DFT results

Experiment gives PbO2 (P42/mnm) a formation enthalpy of -66.3 kcal/mol, or -0.958 eV/atom (298 K). lead dioxide [I4/mmm] was studied in DFT-PBE, where its formation energy equals -0.43 eV/atom.
Within DFT-r2SCAN, GdVC₂ [P6₃/mmc] is found to have a volume of 12.4 Å³/atom.
Within DFT-PBE, Mn4Mo3O13 [I-42m] is found to have a calculated least direct gap of 1.82 eV.
Within r2SCAN+rVV10, Sr₂SnI₆ [P3̄m1] is found to have a volume of 43.9 Å³/atom.
Cs₃W₂I₉ [R3m] was studied in r2SCAN+rVV10, where its density equals 5.50 g/cm³ and its cohesive energy equals 3.11 eV/atom.
Within r2SCAN+U, tungsten oxydichloride [C2/c] is found to have a calculated least direct gap of 1.45 eV.
Rb₂SnO₂F₂ [I4/mmm] (gap: HSE06) was studied in the Bethe-Salpeter equation (on r2SCAN's bands), where its binding energy of the lowest singlet exciton by the Bethe-Salpeter equation equals 0.784 eV, its height of the first bright exciton above the lowest singlet equals 0.000 meV, its total oscillator strength of the first bright exciton equals 1.18 per nm³, its best-polarised oscillator strength of the first bright exciton equals 1.8 per nm³ and its height of the lowest singlet exciton above the lowest triplet equals 140.5 meV.
Within r2SCAN fit to orders, mean field, Rb2HgPdF6 [P21/c] (transition: Néel) is found to have a mean-field Néel temperature by the fit to orders of 130 K.
K₅Mo₁₁O₃₁ [P2] was studied in r2SCAN+U, where its volume equals 13.1 Å³/atom.
RbClF₄ [I4/mcm] was studied in DFT-r2SCAN, where its calculated band gap equals 4.04 eV.
Within DFT-r2SCAN, Cr₂BeB₆ [P6/mmm] is found to have a magnetic moment of 0.42 μB/atom.
Within DFT-PBE, Rh₅Te [P4/nmm] is found to have a density of 9.93 g/cm³, an energy above competing phases of 24 meV/atom, a cohesive energy of 5.26 eV/atom and a states at Fermi level of 0.89 per eV per atom.
SrCrO₂ [Amm2] was studied in DFT-r2SCAN, where its volume equals 14.2 Å³/atom.
Within an optimally tuned hybrid (PBE-based), SrAlNbO₅ [C2/c] is found to have a tuned share of exact exchange at short range of 28.1 % and a spread of the Wannier function that it's tuned on of 1.08 Å².
Within DFT-HSE06, HgB2S4 [I-4] is found to have a calculated band gap of 2.58 eV.
NiBe3Al2 [P63/mmc] was studied in DFT-PBEsol, where its formation energy equals -0.27 eV/atom.